Simulation summary

orthorhombic ZnSiN2 (space group Pna21), Nb substituting for Si, 1 in 8 / optB88-vdW (remark: doubtful: it includes the strain energy of another functional's geometry) / energy of substitution 2.49 eV
RuOsTi$_2$Hf$_4$ (space group P4/mmm) / BEEF-vdW / electronic density of states near the Fermi level (within about 0.4 eV) 1.162 states/eV per atom / excess enthalpy over a mechanical mixture of P4/mmm Hf$_2$TiRu and P4/mmm Hf$_2$TiOs -1.869 meV per atom
orthorhombic dysprosium aluminate / PBEsol / largest atomic spin magnetic moment 4.837 Bohr magnetons [measured: ordered moment = 9.2 μB (orthorhombic perovskite, for Dy)]
Cu$_2$RhBa (space group R3m), Sr-on-Ba substitution (Sr$_{Ba}$), 1/8 substitution / SevenNet-l3i5 (machine-learned potential) / energy of substitution -0.11 eV